Simulation summary

r2SCAN+rVV10//rev-vdW-DF2 run on reaction Hf(HN(CH3)2)(N(CH3)2)2CpN* → Hf(N(CH3)2)2CpN* + HN(CH3)2* on Hf/N-terminated HfN(100) (remark: this method puts whole depositions too far uphill) finished: reaction energy relative to isolated adsorbed species, without coadsorbate interactions = -0.40 eV
DFT (r2SCAN) run on non-crystalline In-Zn oxide of metal composition In:Zn = 5:1, In atom (neighbours O at 2.14, 2.15, 2.16 and 2.26 Å; H at 1.79 Å; nearest metal Zn at 3.04 Å; 1.79 Å from the defect) at an O vacancy holding one H (charge +1; as H on metal; the missing O was bonded to 4 In; nearest metals In at 2.0 Å, In at 2.4 Å, In at 2.4 Å, In at 2.9 Å and In at 3.4 Å) (remark: not checked against measurements; a learned potential made the glass; without the cell's charged background, about 0.2 eV higher per unit of positive charge; with the core hole its sign may differ) finished: In 1s BE shift (initial state only) vs. mean In BE of the defect-free film = 0.38 eV, initial-state In 1s core-level binding energy shift relative to the same atom in the defect-free structure = 0.40 eV
r2SCAN + harmonic transition-state theory run on Ti2N [P4_2/mnm], P interstitial migration, in its stable configuration P displaces N and occupies its site, along [001], where diffusion is fastest, P2 pressure of 1 bar, dilute limit assumed, compound formation neglected (remark: not checked against measurements; the lowest interstitial has a host atom off its site, which may take a high barrier to reach; in the undisturbed crystal it would dissolve less, bind to vacancies more strongly and perhaps move faster; one saddle of the network is mostly a move of host atoms, with an assumed prefactor; a lower path may have been missed; reaching this path from the most stable site may cost more; beyond the dilute limit, so only a formal value) finished: log₁₀[Φ/(atoms m⁻¹ s⁻¹)] at 100 °C = 11.4
r2SCAN ΔSCF on HSE06 geometries run on o-Hf0.5Zr0.5O2(100) on a-SiO2, O atom (bonded to 1 Al at 1.74 Å and 1 Zr at 1.89 Å with an angle of 126°; bonded to the added Al; 0.5 Å into the orthorhombic Hf0.5Zr0.5O2 from the interface) at an O vacancy with 2 Al in place of Hf and Zr beside it (charge -2; 1.0 Å into the orthorhombic Hf0.5Zr0.5O2 from the interface) in a stack (remark: atoms' shifts narrowly missed their lab check; one small model of the interface; the alloy is an ordered stand-in) finished: O 1s core-level shift relative to the same atom in the defect-free structure = -0.60 eV
RPBE on rescaled r2SCAN geometries run on W [Im-3m], interstitial O-O pair, 108-site cell, d(O–O) = 2.26 Å, 1 host neighbor in common, CN(O–W) = 4 for each (remark: not checked against measurements; the interaction reaches far, so further shells and periodic images may matter) finished: binding energy (positive for attraction) = 1.267 eV
hybrid DFT (HSE06) run on O vacancy with added F near the interface of SiO2 on Si0.75Ge0.25(001) strained to Si, 5.6 Å into the a-SiO2 from interface 1 (remark: one site in one model; not checked against measurements) finished: passivation reaction energy relative to F2 molecules, with the Fermi level at Si0.75Ge0.25 midgap (negative if exothermic) = -3.83 eV, ΔE_pass for HF → 1/2 H2 passivation (exothermic < 0), E_F at midgap of Si0.75Ge0.25 = -0.93 eV
rev-vdW-DF2 run on uncovered (110) face of molybdenum, band of the antisymmetric Mo-N stretch of N bonded to C and three Mo (the higher in wavenumber of 2 such; one mode per cell) at the reacting site after the step NMe2* → NMe* + CH3* (earlier: NMe2 is adsorbed alone), cell area 1.1 nm² (remark: the product may have lower forms) finished: mean bond distance of the stretching bonds = 2.103 angstrom
r2SCAN+rVV10 run on N/Rh(100) with 0.9 N atoms nm⁻² adsorbed on the originally clean surface, reaction 1/2 N2(g) → N(surface), 1.15 nm² surface cell (remark: this method missed its lab check; its electronic state is in doubt) finished: mean ΔE_rxn from zero up to this coverage = -0.71 eV
hybrid DFT (HSE06) run on GaN, (B_Ga–Li_Ga) defect complex, charge -1, spin 1/2, about C1 symmetry, nucleus: Ga with 4 N at 1.93 to 2.01 Å, 2.01 Å from the atom with the most spin finished: C_Q(⁶⁹Ga) = 19.4 MHz, EFG asymmetry parameter η = 0.23, net spin within the atom's Voronoi cell = -0.007 electrons, s contribution to the site's PAW-sphere spin magnetisation = -0.005 electrons, atomic p spin population ρ_p (PAW sphere) = -0.011 electrons, atomic d spin population ρ_d (PAW sphere) = 0.007 electrons
r2SCAN+rVV10 run on amorphous La2Si2O7, reaction La-O + HBr → La-Br + H-O of one molecule with one La-O bond, at one 2.52 Å bond picked as typical, with the attacked La bonded to 8 O, and the leaving O to 1 Si and 3 La at angles of 96°, 113° and 125° to the bond, in the product (remark: a learned potential made the glass; other bonds change too; the molecule falls apart with no barrier; the attacked bond doesn't fully break) finished: distance of the departing oxygen atom from the attacked lanthanum atom = 2.74 angstrom, distance of the molecule's bromine atom from the attacked lanthanum atom = 3.21 angstrom, distance between the Br of the molecule and the transferred H = 3.58 angstrom, distance between the leaving O and the transferred H = 0.98 angstrom
HSE06 on r2SCAN geometries run on non-crystalline Ga-Zn oxide of metal composition Ga:Zn = 1:1, O atom (bonded to 1 Ga and 2 Zn; 2.83 Å from the defect) at an O vacancy holding one H (charge +1; as H on metal; the missing O was bonded to 3 Ga; nearest metals Ga at 1.9 Å, Ga at 2.4 Å, Ga at 2.8 Å, Zn at 2.9 Å and Zn at 3.4 Å) (remark: such values missed their lab check; a learned potential made the glass) finished: C_Q(¹⁷O) = 4.74 MHz
LAK on r2SCAN geometries run on Pmc21 MgZnO2 doped with 1.3×10^21 cm^-3 Hf on Mg sites (6.25% substitution), non-SOC calculation, ordered alloy host at its undoped r2SCAN lattice constants, periodic neutral impurity array (remark: not checked against measurements) finished: band velocity renormalization v/v_undoped at the Fermi surface (corrected for Brillouin-zone folding) = 0.99, fraction of spectral weight remaining in the unfolded band at the Fermi surface (FS) = 91 %, Hf character of the band at the Fermi surface = 3.0 %, band weight on replaced host atom (undoped, at FS) = 0.6 %
RPBE run on Ti substituting for Si at the Σ5 (310)[001] symmetric tilt grain boundary in fluorite CoSi2, 1.12 solute atoms per nm² (remark: not checked against measurements; a lower structure may exist) finished: energy of segregation from the same kind of site in bulk CoSi2 to the most stable site (negative if bound) = -1.10 eV
DFT (r2SCAN) run on AlN [P6_3mc], (10-10) cleavage through a layer of interstitial Fe, WZ phase, Fe coverage of the plane 1.62 nm⁻² = 1 per 4 primitive surface cells, cell charge q = 0, interlayer distance at the cut 1.79 Å, both surfaces Al–N terminated finished: largest magnetic moment on any atom after rigid separation by 0.25 Å = 1.87 μ_B, largest magnetic moment on any atom after rigid separation by 0.45 Å = 1.91 μ_B, largest magnetic moment on any atom after rigid separation by 0.65 Å = 1.98 μ_B, largest magnetic moment on any atom after rigid separation by 0.9 Å = 2.11 μ_B, largest magnetic moment on any atom after rigid separation by 1.4 Å = 2.30 μ_B, largest magnetic moment on any atom after rigid separation by 2.2 Å = 3.00 μ_B
harmonic transition-state theory on RPBE//rev-vdW-DF2 run on Ni(iPr-amd)2(ads) → Ni(CH3CH(CH3)NC(CH3)NC(CH3)CH3)(iPr-amd)(ads) + H(ads) on C2H5-precovered (3.0 per nm²) Al/Ni-terminated NiAl(110), 1.64 nm² cell, iPr-amd: N,N'-diisopropylacetamidinate (remark: may be too fast, as any rise to the separated fragments isn't counted; the reactant is unbound in this method, so this means little) finished: log10 k_fwd (s⁻¹) at 200 °C = 13.0, log10 k_fwd (s⁻¹) at 300 °C = 13.1, log10 k_fwd (s⁻¹) at 400 °C = 13.1
r2SCAN-D4//ωB97X-D3(BJ) run on product complex of the gas-phase abstraction Cu(Me-amd) + O → Cu(CH3NC(CH3)NCH2) + OH, triplet; Me-amd: N,N'-dimethylacetamidinate (remark: not checked against measurements) finished: ΔH(298 K) relative to separated reactants = -421.4 kJ mol⁻¹
optB86b-vdW on r2SCAN geometries run on TaN [P-62m], W diffusion by exchange with a vacancy, on the Ta sublattice, in a pair with one Ta vacancy (remark: not checked against measurements; a lower path may be missing; activation energies built on it missed their lab check) finished: in-plane migration barrier, (001) plane = 4.35 eV, E_m (3D), upper bound = 5.51 eV, highest saddle-point energy for solute jumps, relative to the most stable solute–vacancy pair = 4.35 eV
hybrid DFT (HSE06) run on ordered Hf0.5Zr0.5O2 [Pc], (Sc_Hf–Ta_Hf) defect complex, polar orthorhombic phase, Hf and Zr in alternate (001) planes, charge +1, spin 1/2, about C1 symmetry, nucleus: O with 2 Zr at 2.04 to 2.15 Å and 1 Hf at 2.15 Å, 2.76 Å from the atom with the most spin finished: ¹⁷O HFC principal value A_ii (lowest in magnitude) = -0.63 MHz, principal component of A(¹⁷O) with the second-largest magnitude = -0.73 MHz, largest-magnitude principal value of the ¹⁷O hyperfine tensor = -14.1 MHz, core correction A_1c to the ¹⁷O Fermi-contact hyperfine coupling = 3.54 MHz
PBE0-D3(BJ)//ωB97X-D3(BJ) run on gas-phase dissociative electron attachment e⁻ + TeMePh → TePh + CH3⁻ (remark: not checked against measurements) finished: thermodynamic energy threshold E_thr at 0 K = 2.21 eV
CCSD(T)//ωB97X-D3(BJ) run on the gas-phase dissociative ionization e⁻ + Mn(OH)(CO)3 → Mn(CO)3 + OH⁺ + 2 e⁻ (remark: not checked against measurements; some of this molecule's thresholds have a large triples correction; spin-contaminated) finished: thermodynamic energy threshold E_thr at 0 K = 17.69 eV
r2SCAN with HSE06 band edges run on ordered Ga0.25Al0.75P [P-43m], Pt_Ga, ordered alloy, under the most favorable growth conditions for the defect, Δμ_Pt = -1.29 eV and Δμ_Ga = -0.5 eV relative to the elemental phases (remark: not checked against measurements) finished: defect formation energy of the +2 charge state for E_F at the valence band edge = 2.08 eV, defect formation energy of the +1 charge state for E_F at the valence band edge = 2.24 eV, defect formation energy of the 0 charge state for E_F at the valence band edge = 2.89 eV, defect formation energy of the -1 charge state for E_F at the valence band edge = 4.26 eV, defect formation energy of the -2 charge state for E_F at the valence band edge = 6.17 eV, formation energy with the Fermi level at midgap = 2.89 eV
DFT (r2SCAN) run on an extra Ag atom in amorphous SiO2 of ordinary density, built by bond switching, charge +1, mean over cells' lowest sites (remark: this method missed its lab check; the glass is a bond-switching model) finished: distance between Ag and the closest atom = 2.40 angstrom
harmonic transition-state theory on rev-vdW-DF2 run on elementary step CH2* + O* → CH* + OH* on Ir(100) (remark: this method missed its lab check on barriers) finished: 300 °C reverse rate constant per site at unit coverages, log10(k/s⁻¹) = 1.8
r2SCAN+rVV10 run on hydroxylated α-Al2O3(0001), with 15.3 bridging OH per nm², band of the rock of CH2 bonded to C and Zn (one mode per cell) at the reacting site after the step O-SiMe3* + ZnEt2 → O-ZnEt* + SiMe3Et (earlier: SiMe3(NMe2) binds at O-H and loses NMe2 as HNMe2), 1.4 nm² cell (remark: not checked against measurements; the product may have lower forms) finished: integrated IR absorption intensity per cell, polarised along the surface normal = 11 km/mol